MoAlO2 (R-3m, #166), P = 4 GPa | PBEsol+DMFT | largest lasting magnetic moment of any d shell in the paramagnetic regime: 0.061 μB | max. instantaneous d moment: 1.616 μB | mass enhancement factor: 1.122
NbNi3 (Pmmn) | PBEsol+DMFT | largest lasting magnetic moment of any d shell in the paramagnetic regime: 0.090 μB | max. instantaneous d moment: 1.748 μB | mass enhancement factor: 1.331
AgCu2O4 (Imma, #74), biaxially strained by -1.5% in the (010) plane | PBEsol+DMFT | largest lasting magnetic moment of any d shell in the paramagnetic regime: 0.268 μB | max. instantaneous d moment: 0.849 μB | mass enhancement factor: 1.762
La2FeGe4 (Amm2, #38) | PBEsol+DMFT | largest lasting magnetic moment of any d shell in the paramagnetic regime: 0.980 μB | max. instantaneous d moment: 1.911 μB | mass enhancement factor: 1.690